{"compound": "amorphous InGaZnO4 (cooled at 270 K/ps)", "system": "O atom (of a hydroxyl; neighbours Ga at 1.93 Å (which has 4 O), Ga at 2.05 Å (5 O), In at 2.57 Å (5 O); H at 0.982 Å; 0.98 Å from the defect) at interstitial H (charge +1; as a hydroxyl; nearest metals Ga at 2.3 Å, Ga at 2.5 Å, In at 3.2 Å, Ga at 3.4 Å and In at 3.5 Å), 1 eV broadening, energy scale calibrated to ZnO's measured peak", "method": "LAK with a full core hole on r²SCAN geometries", "remark": "such values missed their lab check; a learned potential made the glass; includes a lasting rearrangement of the glass", "E_onset (O K-edge, σ = 0.25 Mb) [eV]": 534.20, "center of gravity of the O K-edge absorption from 528 to 548 eV [eV]": 539.23, "X-ray energy at which the O K-edge absorption has its only peak [eV]": 536.9}